At the harmonic transition-state theory on optB88-vdW//rev-vdW-DF2 level, the reaction SiH2I2* → SiHI2* + H* on Si-terminated tetragonal WSi2(112) precovered with 4.8 CH3 per nm² (1.24 nm² cell) (remark: the same calculation in rev-vdW-DF2 missed its lab check on clean surfaces' barriers; the surface itself rearranges; the layer rearranges into a higher form than its reference, and a lower one may exist) shows a log₁₀ of the forward rate constant k$_f$ (s⁻¹) at 200 °C of 2.0, a log₁₀ of the forward rate constant k$_f$ (s⁻¹) at 300 °C of 3.9, a log₁₀ of the forward rate constant k$_f$ (s⁻¹) at 400 °C of 5.2, a log10(k$_{rev}$/s⁻¹) at 300 °C, per site at unit coverages of 2.7 and a log10 of the probability of reaction per impinging gas molecule at 300 °C, provided the layer does not block it of -9.3.
At the HSE06 on r²SCAN geometries level, an In atom (bonded to 4 O; 3.92 Å from the defect) at interstitial H (charge -1; as H on metal; nearest metals In at 1.8 Å, In at 2.1 Å, In at 2.3 Å, In at 2.8 Å and In at 3.5 Å) in amorphous In-Ga oxide (In:Ga = 3:1) (remark: such values missed their lab check, which had only other elements; a learned potential made the glass; usually not the lowest form at this charge) shows a C_Q(¹¹⁵In) of -301 MHz.
At the RPBE//r²SCAN+rVV10 level, the etch step (*Si)2SiCl2 + Cl(g) → (*Si)SiCl3 + *Si• (Cl• breaking the Si-Si back bond; once the site has reacted with 1 Cl2) on Si(111) terminated with one Cl per outermost Si atom (surface area of 1.15 nm² per cell) (remark: r2SCAN+rVV10 missed its lab check on barriers; an adsorbed atom starts beneath the surface; includes the strain of a crowded layer; semilocal DFT tends to lower or remove radicals' barriers; without the halogen atom's spin-orbit coupling) shows a ΔE$_{TS}$ (relative to the separated reactants) of 0.33 eV.
At the r²SCAN+rVV10 level, NO adsorbed on hydroxylated monoclinic HfO2(001), with 7.6 bridging OH per nm² (coverage 0.95 per nm², intact) (remark: not checked against measurements) shows an adsorption energy E$_{ads}$ (negative = exothermic) of -0.51 eV.
At the PBEsol on HSE06 geometries level, a Zn-for-Y substitution (Zn$_\text{Y}$) in bixbyite yttrium sesquioxide (charge 0, spin 1/2, on the Y site with 6 O at a mean 2.28 Å, about C1 symmetry, nucleus: O with 1 Zn at 2.21 Å and 3 Y at 2.26 to 2.35 Å, 3.08 Å from the atom with the most spin, mean of 2 alike) (remark: a lower, rearranged state exists) shows a ¹⁷O Fermi contact term of -2.13 MHz, an anisotropic ¹⁷O hyperfine coupling constant b (A∥ = a + 2b) of -7.46 MHz, a ¹⁷O nuclear quadrupole coupling e²Qq/h of -2.91 MHz and a N↑ − N↓ in the atom's Voronoi cell of 0.048 electrons.
According to r²SCAN+rVV10, a 6-layer stack of BN in Ab Bc Ca Ab Ca Bc stacking (anion positions in capital letters, lowest atomic plane first) (remark: not checked against measurements) has a calculated bandgap energy of 4.6 eV.
At the DFT-r2SCAN level, the Ag–Al complex (Ag$_\text{Zn}$–Al$_\text{Zn}$) in sphalerite (zinc monosulfide) (charge 0, atom: Al with 4 S at 2.23 to 2.28 Å, part of the defect) shows a ground-state Bader charge of Al of 2.28 e.
According to r²SCAN on HSE06 geometries, N on the Ga site (N$_\text{Ga}$) in hexagonal gallium mononitride (charge -2, spin 1, about C1 symmetry, nucleus: N with 1 N at 1.27 Å and 2 Ga at 1.91 to 1.92 Å, 1.27 Å from the atom with the most spin) (remark: the state is in doubt; the ground state is unsure; in a test radical the isotropic part was over 25% off the all-electron value) has an a$_{iso}$(¹⁴N) of 16.8 MHz and an axial part b of the ¹⁴N hyperfine interaction (A∥ = a$_{iso}$ + 2b) of 9.03 MHz.
According to PBEsol + defect scattering theory, a F interstitial defect (F$_\text{i}$) in Ni$_2$Al$_3$ (space group P$\bar{3}$m1, no. 164) (one host Ni atom pushed out of its lattice position) (remark: not checked against measurements; less reliable, as a host atom has left its site) has an orientationally averaged specific residual resistivity (dilute limit) of 28.2 μΩ cm per at.%.
According to DFT-r2SCAN, a Zn atom (bonded to 3 O and 1 H; to 4 O without the defect; 1.94 Å from the defect) at an O vacancy holding one H (charge +1; as H on metal; the missing O was bonded to 2 Ga and 1 Zn; nearest metals Ga at 1.8 Å, Zn at 2.1 Å, Ga at 2.8 Å, Zn at 2.9 Å and Ga at 3.2 Å) in amorphous ternary oxide containing gallium and zinc in a mole ratio of 1 to 1 (remark: not checked against measurements; a learned potential made the glass; without the cell's charged background, about 0.2 eV higher per unit of positive charge; with the core hole its sign may differ) has an initial-state zinc 1s core-electron binding energy minus its mean value in the film without defects of 0.94 eV and a defect-induced initial-state shift in the Zn 1s binding energy of the same atom of 0.76 eV.
At the r²SCAN+rVV10 on rescaled PBEsol geometries level, a kink in the step along [011] on the (100) surface of Ni (space group Fm-3m) (unreconstructed, from the vicinal (11 -2 1) surface with kinks 7.3 Å apart and terraces 9.0 Å wide) (remark: this method missed its lab check) shows an average thermal kink spacing estimated at 25 °C for non-interacting kinks of 220 nm.
At the level of a mean-field microkinetic model on RPBE//rev-vdW-DF2 (worse than guessing on published processes), thermal ALD of CoAl on Al/Co-terminated CoAl(110) from Co(tmeda)Cl2, then AlH(CH3)2 (doses: 10 Pa for 2 s then 100 Pa for 10 s, with 5 s purges, tmeda: tetramethylethylenediamine) (remark: this model missed its lab check; the model has no sink for the precursor's carbon, so any that stays limits growth; no growth of CoAl, with solid C favoured; that may be false, as this functional puts deposition too far uphill) shows a net areal density of Al atoms added per cycle at 100 °C of 0.00 atoms/nm², a net areal density of Co atoms added per cycle at 100 °C of 0.00 atoms/nm², a net areal density of Al atoms added per cycle at 200 °C of 0.00 atoms/nm² and a net areal density of Co atoms added per cycle at 200 °C of 0.00 atoms/nm².